monoclinic HfO2 [P21/c], S on O's site next to Sn on Hf's site, charge -2, on the O site with 3 Hf at 2.04 to 2.14 Å, atom: Sn with 6 O at 2.15 to 2.69 Å and 1 S at 2.65 Å, part of the defect; HSE06 ΔSCF on r2SCAN geometries (remark: such values missed their lab check, which had only other elements); core-level Sn 3d binding-energy shift (relative to Sn on Hf's site at charge 0): -2.35 eV
zinc blende InP, pair made of a Sn dopant on an In site and a P vacancy (Sn_In–V_P), charge 0, atom: Sn with 3 P at 2.60 to 2.64 Å, part of the defect; r2SCAN ΔSCF (remark: such values missed their lab check, which had only other elements; one k-point can split like atoms by about 0.3 eV); core-level Sn 3d binding-energy shift (relative to Sn on In's site at charge +1): -1.24 eV; initial-state part of the Sn 3d shift (relative to Sn on In's site at charge +1): -1.23 eV; final-state (screening) part of the Sn 3d shift (relative to Sn on In's site at charge +1): -0.01 eV
wurtzite GaN [P63mc], pair made of a Ca dopant on a Ga site and a Sn dopant on a Ga site (Ca_Ga–Sn_Ga), charge 0, atom: Sn with 4 N at 2.00 to 2.06 Å, part of the defect; PBEsol ΔSCF on r2SCAN geometries (remark: such values missed their lab check, which had only other elements); core-level Sn 3d binding-energy shift (relative to Sn on Ga's site at charge +1): -0.48 eV